compound; case; theory; remark; result
bare amorphous HfO2; "reaction Ru(tmm)(CO)3 → RuC7H6O3* (in which its C bonds to the surface's O; Ru(tmm)(CO)3 = tricarbonyl(trimethylenemethane)ruthenium), 1.19 nm² cell"; ωB97M-V//r²SCAN+rVV10; "r2SCAN+rVV10 missed its lab check on barriers; one patch of a glass that a learned potential made; the adsorbed molecule has a nearly broken bond"; activation barrier (from the adsorbed state) 0.38 eV
clean copper (111) surface; "(1-ethyl-1,4-cyclohexadiene)(ethylbenzene)ruthenium adsorbed on a full inhibitor layer of 3-hexyne (bound by hexyne → C6H9* + ½ H2; 2.7 per nm²), less one molecule per cell,, surface cell area 1.48 nm²"; transition-state theory on r²SCAN+rVV10; "not checked against measurements; with estimated vibrations"; "Arrhenius activation energy of molecular desorption (250 °C) 0.98 eV; log10 of the prefactor of molecular desorption in s⁻¹ (250 °C) 19.1; log10 of the rate constant of molecular desorption in s⁻¹ (150 °C) 7.4; log10 of the rate constant of molecular desorption in s⁻¹ (250 °C) 9.6; log10 of the rate constant of molecular desorption in s⁻¹ (350 °C) 11.1"
(101) surface of α-cristobalite SiO2 with 4.9 Si–H bonds per nm²; "reaction Ru(PhEt)(Et-chd) → RuC16H22(H)* (in which its Ru-C bond parts, with what it took from the surface in brackets; Ru(PhEt)(Et-chd) = (1-ethyl-1,4-cyclohexadiene)(ethylbenzene)ruthenium), surface cell area 1.63 nm²"; optB88-vdW//r²SCAN+rVV10; not checked against measurements; reaction energy (from the separated reactants to the adsorbed products) -0.72 eV
pristine (100) surface of TiN; "reaction C6H5S* + H2 → PhSH + H* at a full inhibitor layer of benzenethiol (bound by PhSH → C6H5S* + ½ H2; 2.8 per nm²), 1.78 nm² supercell, gas pressure 10 Pa"; transition-state theory on rev-vdW-DF2//r²SCAN+rVV10; "r2SCAN+rVV10 missed its lab check on layers' densities and losses; other bonds change too"; "Arrhenius activation energy of desorption of the gaseous product (250 °C) 1.27 eV; log10 of the rate constant of desorption of the gaseous product in s⁻¹ (250 °C) 5.8"